{"compound": "HfZrO4", "space_group": "Pc", "system": "Mg on Hf's site next to W on Hf's site, polar orthorhombic phase, Hf and Zr in alternate (001) planes, charge -2, spin 1, about C1 symmetry, nucleus: Mg with 6 O at 2.07 to 2.30 Å, part of the defect, 3.57 Å from the atom with the most spin", "method": "HSE06", "remark": "the sign means little, as η is near 1", "CQ(²⁵Mg) [MHz]": -4.83, "η": 1}
{"compound": "monoclinic HfO2", "space_group": "P21/c", "system": "titanium–magnesium defect pair (Ti_Hf–Mg_Hf), charge -1, spin 1/2, about C1 symmetry, nucleus: Ti with 7 O at 1.78 to 2.40 Å, part of the defect, 4.2 Å from the atom with the most spin", "method": "HSE06", "remark": "this charge is never the stable one", "Voronoi atomic spin population ρ [electrons]": 0.000}
{"compound": "P42/nmc-phase HfO2(100) slab between two Ta-terminated TaN(111) contacts held at the same potential", "system": "8 cation planes thick, clamped to the polar phase's lattice, pseudocubic indices, fourfold axis in the plane along the polar phase's long axis, rock-salt TaN strained to fit the film, abrupt single-domain model, at the narrower of its two interfaces", "method": "r2SCAN+rVV10", "remark": "not checked against measurements; an electrode reconstructed; the film reconstructed here", "interface distance d from the film's terminal cations to the electrode's first atomic layer [Å]": 2.66, "buckling Δz of the first electrode plane [Å]": 0.20, "electrode Bader charge (half nearest the interface) [e/nm²]": 4.54, "average net charge on the film's outermost oxygen atoms from Bader analysis [e]": -1.35, "Δz_max of the film's O beyond its outermost cations [Å]": 1.49}
{"compound": "tetragonal Nb4N3", "space_group": "I4/mmm", "system": "indium interstitial migration", "method": "RPBE on r2SCAN geometries", "remark": "not checked against measurements", "migration energy in the (001) plane [eV]": 2.65, "upper bound on the 3D migration barrier [eV]": 3.49, "formation energy of the highest transition state for In migration, referenced to bulk In [eV]": 10.21}
{"compound": "gas-phase protolysis Co(EtCp)2 + CH3OH → Co(CH3O)(EtCp) + EtCpH", "system": "EtCpH: 1-ethylcyclopentadiene", "method": "ωB97M-V//ωB97X-D3(BJ)", "remark": "this method missed its lab check on transition metals' reaction enthalpies", "ΔH of reaction at 298 K [kJ mol⁻¹]": 93.3, "Gibbs free energy of reaction at 100 °C and 1 bar [kJ mol⁻¹]": 70.3, "Gibbs free energy of reaction at 200 °C and 1 bar [kJ mol⁻¹]": 65.2, "Gibbs free energy of reaction at 300 °C and 1 bar [kJ mol⁻¹]": 60.4, "Gibbs free energy of reaction at 400 °C and 1 bar [kJ mol⁻¹]": 55.8}
{"compound": "bare Ir(111)", "system": "Co atom (in C11H10Co2O5; bonded to 5 C and Co) of the adsorbed product of the step CCTBA → CO* + C11H10Co2O5* (CCTBA dissociates at its Co-C bond), coverage 0.98 per nm²", "method": "r2SCAN ΔSCF on r2SCAN+rVV10 geometries", "remark": "not checked against measurements; the product may have lower forms; less sure for a transition metal in a compound", "initial-state part of the Co 2p3/2 shift (relative to Co bonded to 5 C and Co in gaseous CCTBA, after adding the adsorbate-free surface's work function) [eV]": 0.53}
{"compound": "amorphous GeS2", "system": "one H2O molecule, at one cell's lowest site, centred 2.44 Å from the nearest atom of the undisturbed glass, closest contact O to Ge 1.91 Å", "method": "PBE0-D3(BJ) on r2SCAN+rVV10 geometries", "remark": "not checked against measurements; a learned potential made the glass; bonds of the glass change", "incorporation energy E_inc (free-gas reference, negative means bound) [eV]": -0.61}
{"compound": "nickel segregated at the Ru(0001)∥TiN(001) coincidence interface", "system": "substituting on the most open Ru site, one solute atom per 1.01 nm², matched at 16:11 surface cells, rotated by 4.3°, TiN strained by 3.1% and -0.2%", "method": "r2SCAN", "remark": "not checked against measurements; an idealized interface, with no sites tried inside the TiN", "ΔE_seg (bulk Ru substitutional reference, negative = exothermic segregation) [eV]": -0.02}